Simulation summary

Al₄Cu₂Rh [Cmmm], silver substitutional on copper (Ag_Cu), 1 in every 8 substituted
functional: PBEsol+DMFT
maximum dynamically screened moment of a d shell in the paramagnetic state: 0.036 Bohr magnetons
maximum instantaneous local moment of a d shell: 1.089 Bohr magnetons

Fe₁₁Si [C2/m], osmium substitutional on iron (Os_Fe) (site 1 of 5), 1 in every 33 substituted
functional: PBEsol+DMFT
maximum dynamically screened moment of a d shell in the paramagnetic state: 2.193 Bohr magnetons
maximum instantaneous local moment of a d shell: 2.542 Bohr magnetons

Al₈Rh₂Ir [P1], neutral nitrogen interstitial defect (Nᵢ), 33-atom host supercell
functional: PBEsol+DMFT
maximum dynamically screened moment of a d shell in the paramagnetic state: 0.051 Bohr magnetons
maximum instantaneous local moment of a d shell: 1.119 Bohr magnetons

(100) Pd₃Ta surface [Pmmn], film thickness 4.5 Å
functional: PBEsol+DMFT
maximum dynamically screened moment of a d shell in the paramagnetic state: 0.011 Bohr magnetons
maximum instantaneous local moment of a d shell: 0.774 Bohr magnetons
ratio of the quasiparticle effective mass to the band mass: 1.016

Pd₁₄MnHf [P4/mmm], neutral palladium vacancy (V_Pd) (site 2 of 5), 32-atom host supercell
functional: PBEsol+DMFT
remark: doubtful: differences from other cells or methods may come from unequal k-meshes, smearings or other settings
maximum dynamically screened moment of a d shell in the paramagnetic state: 4.076 Bohr magnetons
maximum instantaneous local moment of a d shell: 4.158 Bohr magnetons

Cu₂BaO₂ [I4₁/amd], titanium substitutional on barium (Ti_Ba), doped with 25% titanium
functional: PBEsol+DMFT
maximum dynamically screened moment of a d shell in the paramagnetic state: 0.000 Bohr magnetons
maximum instantaneous local moment of a d shell: 1.178 Bohr magnetons

L12-ordered Pt₃Co
functional: PBEsol+DMFT
maximum dynamically screened moment of a d shell in the paramagnetic state: 1.682 Bohr magnetons
maximum instantaneous local moment of a d shell: 1.953 Bohr magnetons

Al₂CuPt₂Ru [P-4m2]
functional: PBEsol+DMFT
maximum dynamically screened moment of a d shell in the paramagnetic state: 0.415 Bohr magnetons
maximum instantaneous local moment of a d shell: 1.644 Bohr magnetons

VZrS₄ [Pc], phosphorus substitutional on sulfur (P_S) (site 3 of 4), 1 in every 16 substituted
functional: PBEsol+DMFT
maximum dynamically screened moment of a d shell in the paramagnetic state: 1.191 Bohr magnetons
maximum instantaneous local moment of a d shell: 2.008 Bohr magnetons

Mn₁₃Si₃ [Pm-3m]
functional: PBEsol+DMFT
maximum dynamically screened moment of a d shell in the paramagnetic state: 2.299 Bohr magnetons
maximum instantaneous local moment of a d shell: 2.751 Bohr magnetons

NiRuSr₂Si₂ [P-4m2]
functional: PBEsol+DMFT
maximum dynamically screened moment of a d shell in the paramagnetic state: 0.067 Bohr magnetons
maximum instantaneous local moment of a d shell: 1.395 Bohr magnetons
ratio of the quasiparticle effective mass to the band mass: 1.055

Cu₂ScO₄ [C2/c]
functional: PBEsol+DMFT
maximum dynamically screened moment of a d shell in the paramagnetic state: 0.339 Bohr magnetons
maximum instantaneous local moment of a d shell: 0.862 Bohr magnetons